{"formula": "SrTlO2Br", "sg": "P2_1/m, #11", "case": "(010) surface plane, 8.7 Å thin film", "xc": "LAK", "CBM depth below vacuum [eV]": 3.3}
{"formula": "Ba2SrAl2SnO9", "sg": "P-3m1", "xc": "MS-B86bl", "formation enthalpy [eV/atom]": -2.3}
{"formula": "ordered Ge0.7Si0.3", "sg": "Cm, #8", "case": "B_{Si} (site 1 of 3), on 1 of 9 sublattice sites", "xc": "HSE06", "calculated largest energy gap near the Fermi level [eV]": 0.848, "calculated ε(lowest unoccupied) − ε(highest occupied) [eV]": 0.000}
{"formula": "InN", "case": "Sb_{N}, on 1 of 18 sublattice sites", "xc": "SCAN+rVV10", "remark": "doubtful: it includes the strain energy of another functional's geometry", "substitution energy [eV]": 2.9}